First-principles data

* Au3Sn2Si [No. 15]: DFT-r2SCAN formation energy 0.0 eV/atom
* CmPt2Sn [No. 194]: DFT-r2SCAN formation energy -1.0 eV/atom
* LiHgAs [Fddd]: DFT-r2SCAN formation energy -0.4 eV/atom
* CsKCoI4 [P21/m]: r2SCAN+U+rVV10 formation energy -1.1 eV/atom
* Y3Ru2Rh [No. 123]: DFT-r2SCAN formation energy -0.5 eV/atom
* K7AuH5 [No. 63]: r2SCAN+rVV10 formation energy -0.2 eV/atom
* C8H16N2NiS2 [No. 15]: r2SCAN+rVV10 formation energy -0.1 eV/atom
* Pd6BiSe2 [I4mm]: DFT-r2SCAN formation energy -0.2 eV/atom
* La2Ni4Sb3As [No. 115]: DFT-r2SCAN formation energy -0.8 eV/atom
* PrCoIrO6 [No. 149]: r2SCAN+U formation energy -1.8 eV/atom
* Cs3Ho3NpS8 [No. 166]: r2SCAN+rVV10 formation energy -2.1 eV/atom
* Hf2Ni6Pt [C2/m]: DFT-r2SCAN formation energy -0.5 eV/atom
* Nb4MoS8 [No. 194]: DFT-r2SCAN formation energy -1.2 eV/atom
* NbV5Ga2 [No. 55]: DFT-r2SCAN formation energy -0.2 eV/atom
* Sr12Bi4PN3 [No. 229]: r2SCAN+rVV10 formation energy -1.1 eV/atom
* SrCoZn3 [Pm-3m]: DFT-r2SCAN formation energy -0.1 eV/atom
* Cs3Pb2PaS6 [C2/m]: r2SCAN+rVV10 formation energy -1.4 eV/atom
* Ti2NbRh2Al5 [No. 127]: DFT-r2SCAN formation energy -0.7 eV/atom
* Ba4RhNBr2 [No. 10]: r2SCAN+rVV10 formation energy -1.3 eV/atom
* BaLa4Au5 [No. 123]: DFT-r2SCAN formation energy -0.8 eV/atom
* Sr3Cr2O8 [No. 1]: r2SCAN+U formation energy -2.7 eV/atom
* CsCd2 [No. 74]: DFT-r2SCAN formation energy 0.0 eV/atom
* Cs4I2O9 [No. 194]: DFT-r2SCAN formation energy -1.1 eV/atom
* CrPd6Au5 [Immm]: DFT-r2SCAN formation energy -0.1 eV/atom
* Ca2MgInN [No. 123]: DFT-r2SCAN formation energy -0.7 eV/atom
* VRhIr2 [No. 40]: DFT-r2SCAN formation energy -0.5 eV/atom
* Fr2MgFe(CN)6 [No. 225]: DFT-r2SCAN formation energy -0.4 eV/atom
* CsLiPuO3 [No. 11]: r2SCAN+U formation energy -2.7 eV/atom
* K2SnAsO [No. 11]: r2SCAN+rVV10 formation energy -1.0 eV/atom
* C10H14N3NaO5S [No. 2]: r2SCAN+rVV10 formation energy -0.4 eV/atom
* CsTmSnCl6 [No. 149]: r2SCAN+rVV10 formation energy -2.1 eV/atom
* MgIn2VF6 [No. 225]: r2SCAN+U formation energy -2.7 eV/atom